Simulation summary

We ran GGA-PBEsol on PtGaSi [#129] and found that its formation energy is -0.58 eV per atom.
When Ta5Mn [Cmmm] is calculated with DFT-LDA (remark: doubtful: it includes the strain energy of another functional's geometry), the formation energy is 0.00 eV per atom.
When BaCaPb [#62] is calculated with r2SCAN meta-GGA, the formation energy is -0.79 eV per atom.
We ran HSE06 hybrid DFT on HfScNb₂ [#35] and found that its formation energy is 0.15 eV per atom.
We ran r2SCAN meta-GGA on Rb2Sn2AsBi [P3m1] and found that its formation energy is -0.39 eV per atom.
We ran PET-OMat-S (machine-learned potential) on MnNi₂Pd₂Cu₃ [#123] (periodic 2/2 multilayer) (remark: not the ground state) and found that its formation energy is -0.08 eV per atom.
When ZrPt (Cmcm) is measured, the formation enthalpy is -190 kJ/mol. We ran DFT-LDA on ZrPt [#63] (remark: doubtful: it includes the strain energy of another functional's geometry) and found that its formation energy is -1.11 eV per atom.
As measured, NbO2 (P42/mnm) has a formation enthalpy of -797 kJ/mol, or -2.75 eV/atom (rutile type). We ran MACE-MPA-0 (machine-learned potential) on rutile NbO₂ and found that its formation energy is -2.59 eV per atom.
When CaRhSi [#129] is calculated with PET-OMat-S (machine-learned potential), the formation energy is -0.84 eV per atom.
We ran GGA-PBEsol on Nb₂Cd₃Ir₃ [#166] (periodic 2/2 multilayer) and found that its formation energy is -0.11 eV per atom.
Measurements on WO2 (P21/c) find a formation enthalpy of -590 kJ/mol (298 K). We ran DFT-LDA on rutile WO₂ [#136] (remark: doubtful: it includes the strain energy of another functional's geometry) and found that its formation energy is -2.29 eV per atom.
We ran HSE06 hybrid DFT on Sn₃Ge₃S₂Se₂Te₂ [#25] (periodic 1/1 multilayer) and found that its formation energy is -0.18 eV per atom.